(010)-oriented WNb surface in #65, 6.8-Å-thick slab; WC; mean density of states in a window of roughly ±0.2 eV centred on EF 1.021 states/eV per atom
(100)-oriented ZnPdLa₃ surface in #12, 8.2-Å-thick slab; GGA-PBEsol; mean density of states in a window of roughly ±0.2 eV centred on EF 1.211 states/eV per atom
(112̄0)-oriented VTaHfC₂ surface in #160, 6.2-Å-thick slab; GGA-PBEsol; mean density of states in a window of roughly ±0.2 eV centred on EF 0.673 states/eV per atom
(100)-oriented Pd₅Pt₂Fe₂ surface in #12, 8.2-Å-thick slab; HISS; mean density of states in a window of roughly ±0.2 eV centred on EF 0.241 states/eV per atom; spin polarisation of the electronic states near the Fermi level -24.70 %; highest spin magnetic moment among all atomic sites 3.580 μ_B
VIr3 in P63/mmc, (0001) surface, 4.3 Å film; BLYP; mean density of states in a window of roughly ±0.2 eV centred on EF 1.292 states/eV per atom
CaIr2B2 in Fddd, (010) surface, 4.6 Å film; GGA-PBEsol (remark: doubtful); mean density of states in a window of roughly ±0.2 eV centred on EF 0.361 states/eV per atom
(110)-oriented WNbTa₂C₄ surface in #99, 8.8-Å-thick slab; r²SCAN+SOC; mean density of states in a window of roughly ±0.2 eV centred on EF 0.437 states/eV per atom
(001)-oriented IrMgO₄ surface in #14, 10.0-Å-thick slab; LDA; mean density of states in a window of roughly ±0.2 eV centred on EF 0.722 states/eV per atom
NpFe2Ge2 in I4/mmm, (100) surface, 4.0 Å film; PBEsol+SOC (remark: doubtful); mean density of states in a window of roughly ±0.2 eV centred on EF 1.018 states/eV per atom; highest spin magnetic moment among all atomic sites 0.727 μ_B; maximum absolute site-resolved orbital moment m_orb 0.455 μ_B
ZrYGe in #139; r²SCAN+SOC; mean density of states in a window of roughly ±0.2 eV centred on EF 1.070 states/eV per atom
NaRhF6 in Fm-3m; r²SCAN; mean density of states in a window of roughly ±0.2 eV centred on EF 0.935 states/eV per atom; spin polarisation of the electronic states near the Fermi level -100 %; highest spin magnetic moment among all atomic sites 1.087 μ_B
(100)-oriented Sc₂YSb₃ surface in #139, 6.3-Å-thick slab; r²SCAN+SOC (remark: doubtful); mean density of states in a window of roughly ±0.2 eV centred on EF 0.429 states/eV per atom
(101̄0)-oriented Ag₇Pd₂ surface in #162, 8.5-Å-thick slab; LDA (remark: doubtful); mean density of states in a window of roughly ±0.2 eV centred on EF 0.395 states/eV per atom
MoTi₅ in #2; WC; mean density of states in a window of roughly ±0.2 eV centred on EF 1.253 states/eV per atom
GaMnMoC in #164; HSE12; mean density of states in a window of roughly ±0.2 eV centred on EF 0.248 states/eV per atom; spin polarisation of the electronic states near the Fermi level 22.66 %; highest spin magnetic moment among all atomic sites 3.221 μ_B
SrTaIr2Al in I-4m2, (100) surface, 8.4 Å film; mTASK; mean density of states in a window of roughly ±0.2 eV centred on EF 0.627 states/eV per atom